Formula  Case  Method  Remark  Defect–domain-wall binding energy (positive = attractive) [eV]
Al in place of Hf at the 180° domain wall on (010) in polar orthorhombic (Pca21) HfO2  with the tetragonal pattern kept and the polar layers in register, charge -1, defect at (0, 0, 0) of the non-polar parent's cell, one defect per 53 Å² of wall  r2SCAN+rVV10  not checked against measurements; the wall slides freely from some places; uncorrected for its images' field, which can attract the wall  0.295